Compound  Case  Theory  Remark  Stable defect charge at E_F − E_V = 0, with E_V that of GaN [e]  Stable defect charge state at E_F = E_C of GaN [e]
an N vacancy with added F near the interface of Si3N4 on the polar faces of GaN  5.1 Å into the amorphous Si3N4 from interface 1, the Ga face, (0001), of GaN against Si3N4  TASK  one site in one model; shallow levels aren't counted; includes a wider rearrangement of the stack  2  0.00